With PET-OMat-S (machine-learned potential), we obtain for neutral Vac_Co in Cr-Co-Al compound CrCoAl5 (space group P4/mmm, tetragonal) (28-atom cell, from the pure elements) a formation energy of 1.75 eV.
With sX-LDA, we obtain for Mg2Al2Se5 (space group P-3m1) a calculated maximum gap around the Fermi energy of 1.786 eV and a calculated energy gap between occupied and unoccupied states of 1.786 eV.